compound	space group	method	mean bond length at the Sr site for 8-fold coordination [Å]
SrO2	C2/c	HSE	2.563